First-principles data

With optB86b-vdW, we obtain for CuPd2Sc3(110) (P4/mmm, no. 123) (9.2 Å thick film) (remark: doubtful: it includes the strain energy of another functional's geometry) a surface formation energy of 1.45 J m-2.
With r2SCAN+rVV10, we obtain for Ni substituting for Cu in Sc2Rh5CuB2 (P4/mbm) (1 in 4) a density of electronic states g(E) within roughly 0.4 eV on either side of the Fermi level of 0.507 states/eV per atom.
Calculations on RuNiCaGe2 (I-4m2, no. 119) with PBEsol yield an incompressibility of 111 GPa.
Calculations on the neutral H_i defect in Bi2Ba2S5 (C2/m, no. 12) (36-atom supercell, referenced to the pure elements) with optB88-vdW (remark: doubtful: it includes the strain energy of another functional's geometry) yield a ΔEf of 1.18 eV.
With PBEsol, we obtain for Pb substituting for Ga (3-fold site) in Ba5Ga5Sn (P-6m2) (1 in 20) a density of electronic states g(E) within roughly 0.4 eV on either side of the Fermi level of 0.413 states/eV per atom.
Calculations on the (010) surface of HgN2 (C2/m) (8.7 Å film) with LDA (remark: doubtful: it includes the strain energy of another functional's geometry) yield a surface formation energy of 0.14 J m-2.
With revPBE0, we obtain for ordered Cs0.5Na2.5Bi (P3m1, no. 156) a calculated maximum gap around the Fermi energy of 0.948 eV and a calculated occupied-unoccupied gap of 0.948 eV.
Calculations on the (311) face of elemental silver (Ag) (15.9 Å thick film) with EAM (force field) yield a surface formation energy of 0.76 J m-2. When Ag (Fm-3m) is measured, the mean surface energy is 1.13 J/m².
Calculations on TaVN (P3m1) with r2SCAN+SOC yield a density of electronic states g(E) within roughly 0.4 eV on either side of the Fermi level of 0.522 states/eV per atom.
Calculations on a 2D form of Nb2CuSe6 (C2/m, no. 12) (2 layers thick) with HSE06+D3(BJ) yield a calculated band-gap energy of 0.00 eV.
With SCAN, we obtain for α-lithium iodate(10-10) (18.7 Å thick film) (remark: doubtful: it includes the strain energy of another functional's geometry) a surface formation energy of 0.54 J m-2.
With HSE06, we obtain for MnCu4Te4(001) (I-42m, no. 121) (11.8 Å thick film) a density of electronic states g(E) within roughly 0.2 eV on either side of the Fermi level of 0.318 states/eV per atom, a spin polarisation of the electronic states near the Fermi level of 30.04 % and a maximum atom-resolved spin moment of 4.200 μB.
Calculations on Ba2S (P4/nmm, no. 129) with PBEsol yield a density of electronic states g(E) within roughly 0.4 eV on either side of the Fermi level of 0.834 states/eV per atom.
Calculations on W substituting for V in VCoSi (P63mc) (1 in 12) with GAM (remark: doubtful: it includes the strain energy of another functional's geometry) yield an energy of substitution of 0.38 eV.
Calculations on Ga4BNP4(010) (Cm, no. 8) (5.4 Å thick film) with WC (remark: doubtful: it includes the strain energy of another functional's geometry) yield a surface formation energy of 0.88 J m-2.
With HSE06, we obtain for ZnCaAs(001) (C2/m, no. 12) (12.7 Å thick film) an ionisation energy of 3.33 eV.